First-principles data

## Zr22UCaO24N16 in P1
r2SCANh results
net spin moment: 0.00 μB per atom

## Cd2C2O3SI4 in P1
r2SCAN results
net spin moment: 0.00 μB per atom